Computed values

Formula; Case; Theory; Remark; min. d(O–W), adsorbate O to surface W [Å]
benzaldehyde adsorbed on bare W(110); coverage 0.88 per nm², intact; rev-vdW-DF2; -; 1.98
atomic O adsorbed on bare WC(0001), ending in W; coverage 1.14 per nm²; RPBE; -; 2.08
H₂O adsorbate on a bare (001)-oriented slab of β-Mo₂N-structured tetragonal W₂N; coverage 0.68 per nm², intact; RPBE; the surface is metastable, as it has a lower form; 2.33